Calculated properties

Task: estimate the r2SCAN result for indium diffusing interstitially in TiSi2 in #63 (a < c < b) (remark: not checked against measurements; a lower, disordered structure isn't counted).
Answer: migration barrier (within the (010) plane) 2.00 eV, migration barrier (in all three dimensions) 2.52 eV and solution energy at the highest saddle (against bulk In) 7.78 eV

Task: estimate the r2SCAN result for NiAl in #221 (shear plane (110), shear direction [001], isotropic tension held at 2 GPa, remaining stresses relaxed, with the hydrostatically expanded crystal as the stress and strain reference) (remark: past the first instability in r2SCAN).
Answer: volume change (at 21% shear strain) 3.3 %, volume change (at 24.5% shear strain) 4.2 %, volume change (at 28% shear strain) 5.2 % and volume change (at 31.5% shear strain) 6.2 %